DFT results

DFT-LDA predicts that Y2Fe3Al(10-10) in P63/mmc (13.4 Å film) has a N(E) within ~0.2 eV of EF of 1.190 states/eV per atom, a spin polarization around the Fermi energy of -37.31 % and a max. atomic spin moment ms of 2.335 μB.
r2SCAN+D3(BJ) gives Sc3Hf2NbN6(010) in C2/m (14.1 Å film) a N(E) within ~0.2 eV of EF of 0.425 states/eV per atom.
optB88-vdW predicts that RhPt2Al3(110) in P4/mmm (8.2 Å film) has a N(E) within ~0.2 eV of EF of 0.360 states/eV per atom.
SG4 gives the (001) surface of Nb4O5 in P42/nmc (7.2 Å film) a N(E) within ~0.2 eV of EF of 0.300 states/eV per atom.
r2SCAN meta-GGA gives NiAlS2 in I-42d a N(E) within ~0.2 eV of EF of 0.462 states/eV per atom, a spin polarization around the Fermi energy of -99.97 % and a max. atomic spin moment ms of 0.833 μB.
rev-vdW-DF2 gives the (100) surface of CsCuF3 in I4/mcm (12.9 Å film) (remark: doubtful) a N(E) within ~0.2 eV of EF of 0.218 states/eV per atom.
r2SCAN meta-GGA predicts that ordered SrMg0.8Zn0.2(101) in P4/mmm (4.0 Å film) has a N(E) within ~0.2 eV of EF of 1.231 states/eV per atom.
r2SCAN meta-GGA predicts that AlB2-type tantalum diboride in P6/mmm has a N(E) within ~0.2 eV of EF of 0.323 states/eV per atom and a mean Fermi speed of 9.092 10⁵ m/s.
DFT-LDA predicts that a (110) slab of TiAg2Al (about 8 Å thick) (remark: doubtful) has a N(E) within ~0.2 eV of EF of 0.983 states/eV per atom and a spin polarization around the Fermi energy of 3.09 %.
BEEF-vdW predicts that the (110) surface of Sc3Ir2Cu in P4/mmm (8.9 Å film) has a N(E) within ~0.2 eV of EF of 0.681 states/eV per atom.
HSE06+D3(BJ) predicts that a sheet of HfTi2Te6 in P-31m (2 layers) has a N(E) within ~0.2 eV of EF of 0.279 states/eV per atom.
DFT (PBEsol) gives YPdGe2(001) in Cmcm (4.3 Å film) a N(E) within ~0.2 eV of EF of 0.887 states/eV per atom.